Crystal & Symmetry & System & Functional & Result \\
\hline
ordered Hg0.75Zn0.25S & P-43m, No. 215 & - & r2SCAN+rVV10 & per-axis rms displacement of Hg atoms from equilibrium at 298 K 0.182 angstrom; per-axis rms displacement of Zn atoms from equilibrium at 298 K 0.127 angstrom; per-axis rms displacement of S atoms from equilibrium at 298 K 0.128 angstrom \\
Be1 Ge2 N4 Zn1 & I-4, No. 82 & holes & HSE06+SOC & S (600 K, doping 1e+18 cm⁻³) 709 uV/K; S (600 K, doping 1e+19 cm⁻³) 511 uV/K; S (600 K, doping 1e+20 cm⁻³) 318 uV/K; S (600 K, doping 1e+21 cm⁻³) 155 uV/K \\